## monoclinic SnPtS4 (C2/m, monoclinic)
PET-MAD-S 1.6+D3(BJ) (machine-learned potential) results
formation energy: -0.57 eV/atom

## KCNTe (Pbcm)
vdW-DF results
formation energy: -0.36 eV/atom

## Zn3SeTe2 (Cmc21)
vdW-DF-cx results
remark: doubtful: it includes the strain energy of another functional's geometry
formation energy: -0.45 eV/atom

## orthorhombic GeO2 (Ima2, orthorhombic)
LAK results
remark: doubtful: it includes the strain energy of another functional's geometry
formation energy: -1.74 eV/atom
measured: GeO2 (phase not stated): formation enthalpy = -538 kJ/mol (298 K)